Co4Pd3 intermetallic [No. 71] by PET-OMat-S (machine-learned potential) → lowest optical phonon at the zone centre (negative if imaginary) 77.52 cm⁻¹
yttrium ruthenium oxide (YRuO4) [No. 14] by SevenNet-l3i5 (machine-learned potential) → lowest optical phonon at the zone centre (negative if imaginary) 55.20 cm⁻¹
ZrGa2Al intermetallic [No. 119] by MACE-MPA-0 (machine-learned potential) → lowest optical phonon at the zone centre (negative if imaginary) 59.46 cm⁻¹
K5LiSb2 [R-3m] by PET-OMAD-S+D3(BJ) (machine-learned potential) → lowest optical phonon at the zone centre (negative if imaginary) 39.21 cm⁻¹
Pd8AuSn2 [C2/m] by PBEsol → lowest optical phonon at the zone centre (negative if imaginary) 72.43 cm⁻¹
IrIn3 intermetallic [No. 63] by PET-OMAD-S (machine-learned potential) → lowest optical phonon at the zone centre (negative if imaginary) 62.21 cm⁻¹
CoPdNi2 intermetallic [No. 156] by EAM (force field) → lowest optical phonon at the zone centre (negative if imaginary) 70.31 cm⁻¹
ordered MoS0.6Se1.4 [No. 8] by rVV10 → lowest optical phonon at the zone centre (negative if imaginary) 56.04 cm⁻¹
ordered Ta1.5Nb1.5Pt [No. 155] by PET-OMAD-S (machine-learned potential) → lowest optical phonon at the zone centre (negative if imaginary) 93.70 cm⁻¹
Cu2InSeS2 [No. 9] by PET-OMAD-S (machine-learned potential) → lowest optical phonon at the zone centre (negative if imaginary) 50.71 cm⁻¹
Ag2HgSnS3Te [No. 8] by SevenNet-l3i5+D3(BJ) (machine-learned potential) → lowest optical phonon at the zone centre (negative if imaginary) 14.24 cm⁻¹
SrNiAl2 intermetallic [No. 160] by PET-OMat-S (machine-learned potential) → lowest optical phonon at the zone centre (negative if imaginary) 84.43 cm⁻¹
Zr2NbRh intermetallic [No. 123] by PBEsol → lowest optical phonon at the zone centre (negative if imaginary) 117.8 cm⁻¹
CdHg2SeTe2 [No. 36] by PET-MAD-S 1.6 (machine-learned potential) → lowest optical phonon at the zone centre (negative if imaginary) 22.69 cm⁻¹
rubidium thallium cadmium selenide (RbTlCdSe2) [No. 12] by PET-OMat-S+D3(BJ) (machine-learned potential) → lowest optical phonon at the zone centre (negative if imaginary) 23.50 cm⁻¹
tantalum molybdenum rhenium sulfide (TaMo3ReS10) [No. 8] by PET-MAD-S 1.6+D3(BJ) (machine-learned potential) → lowest optical phonon at the zone centre (negative if imaginary) 57.31 cm⁻¹
K2HOCl [No. 11] by PBEsol → lowest optical phonon at the zone centre (negative if imaginary) 57.29 cm⁻¹
strontium rhodium arsenide (SrRh2As2) [No. 14] by MACE-MPA-0 (machine-learned potential) → lowest optical phonon at the zone centre (negative if imaginary) 23.42 cm⁻¹
Ti2TaCo3 [P4/mmm] by EAM (force field) (remark: doubtful: it relaxed to a cell whose proportions differ from the given one's by over 8%) → lowest optical phonon at the zone centre (negative if imaginary) 96.40 cm⁻¹
Ni5CuAl4 intermetallic [No. 123] by MACE-MPA-0 (machine-learned potential) → lowest optical phonon at the zone centre (negative if imaginary) 89.31 cm⁻¹
Co2Ni2Cu3 intermetallic [No. 166] by SevenNet-0 (machine-learned potential) → lowest optical phonon at the zone centre (negative if imaginary) 44.75 cm⁻¹
CuInSn intermetallic [No. 166] by PBEsol → lowest optical phonon at the zone centre (negative if imaginary) 57.12 cm⁻¹
Ta5Mn4Rh [P4/mmm] by MACE-MPA-0 (machine-learned potential) → lowest optical phonon at the zone centre (negative if imaginary) 49.95 cm⁻¹
barium iridium oxide (BaIrO5) [No. 2] by MACE-MPA-0 (machine-learned potential) → lowest optical phonon at the zone centre (negative if imaginary) 51.69 cm⁻¹
yttrium zirconium antimonide (Y5ZrSb6) [No. 12] by PET-MAD-S 1.6 (machine-learned potential) → lowest optical phonon at the zone centre (negative if imaginary) 46.19 cm⁻¹
Ni8Al intermetallic [No. 139] by EAM (force field) → lowest optical phonon at the zone centre (negative if imaginary) 179.4 cm⁻¹
magnesium copper tin selenide (MgCu2SnSe4) [No. 31] by PET-OMat-S (machine-learned potential) → lowest optical phonon at the zone centre (negative if imaginary) 37.67 cm⁻¹
Co2Ni3Cu intermetallic [No. 164] by EAM (force field) → lowest optical phonon at the zone centre (negative if imaginary) 117.1 cm⁻¹
Hf2Ta2NbC5 [I4/mmm] by SevenNet-l3i5 (machine-learned potential) → lowest optical phonon at the zone centre (negative if imaginary) 77.88 cm⁻¹
Pt4Cu3 intermetallic [No. 139] by MEAM (force field) → lowest optical phonon at the zone centre (negative if imaginary) 48.91 cm⁻¹
Ti2PtNiAl2 intermetallic [No. 187] by PBEsol → lowest optical phonon at the zone centre (negative if imaginary) 54.23 cm⁻¹
Bi2Sb2STe5 [Cm] by LDA → lowest optical phonon at the zone centre (negative if imaginary) 36.65 cm⁻¹